Calculated properties

Within HSE06 ΔSCF on r2SCAN+rVV10 geometries, a Cl atom (bonded to 2 Zn of the surface) of reacted SiHCl3 (split into Cl2HSi (on O) and Cl (on Zn)) on fluorinated wurtzite ZnO(10-10), with 11.9 F per nm² (coverage 0.75 per nm²) (remark: its lab check passed, but had no case like this; the surface is metastable, as it has a lower form; other products may be lower) is found to have an E<sub>B</sub>(Cl 2p3/2) (adsorbate-free surface E<sub>vac</sub> = 0, calibrated to one experimental line) of 205.75 eV.
Within LAK on r2SCAN geometries, a Ga atom (bonded to 4 O; 3.91 Å from the defect) at interstitial H (charge -1; as H on metal; nearest metals Zn at 1.6 Å, Zn at 1.8 Å, Ga at 3.1 Å, Ga at 3.1 Å and Zn at 3.3 Å) in amorphous gallium-zinc oxide (1:1 Ga:Zn) (remark: such values missed their lab check; a learned potential made the glass; usually not the lowest form at this charge; the sign means little, as η is near 1) is found to have a C_Q (e²qQ/h) of ⁷¹Ga of 13.8 MHz.